Simulation summary

Task: estimate the optB88-vdW result for a neutral germanium-on-carbon antisite (GeC) in SnGeCSi5 (space group P1) (32-atom cell).
Answer: N(E) within ~0.4 eV of EF 0.114 states/eV per atom

Task: estimate the r²SCAN+D4 result for Bi2Sb2Te3S3 (space group Cm) (remark: doubtful: it includes the strain energy of another functional's geometry).
Answer: ΔH_mix relative to BiSbTe3 (R3m) and BiSbS3 (R3m) 34.35 meV atom⁻¹

Q: What does DFT-PBE give for IrCoPd2As2 (space group Pmn21)?
A: The formation energy per atom is -0.26 eV/atom.

Task: estimate the DFT-PBEsol result for MnS (space group I4/mmm).
Answer: orientation-averaged ρλ product 7.904 10⁻¹⁶ Ω m², ρλ figure of merit for basal-plane transport 7.878 10⁻¹⁶ Ω m² and (ρλ)_c 7.955 10⁻¹⁶ Ω m²

Q: What does PET-OMat-S (machine-learned potential) give for SnSiC2 (space group P6_3mc)?
A: The mean atomic volume is 13.4 Å³/atom.

Task: estimate the DFT-PBE result for the (010) facet of TiGeO4 (space group Cmmm) (13.0 Å film).
Answer: calculated electronic band gap 1.36 eV

Task: estimate the DFT-PBEsol result for the (10-10) facet of W2Mo (space group P-3m1) (3.9 Å film).
Answer: N(E) within ~0.2 eV of EF 1.019 states/eV per atom

Q: What does DFT-PBEsol give for the (100) facet of orthorhombic NiGe (space group Pnma) (5.3 Å film)?
A: The surface energy is 1.82 J/m2.